Computed values

ordered Cd₀.₆Zn₀.₄S₀.₂Te₀.₈ (space group Cm), pressure: 3 GPa by HSE06 -> calculated band gap Eg 1.77 eV
Gd₆CoPt₇ (space group R-3) by PBE+U -> total magnetic moment per atom 3.00 μ_B/atom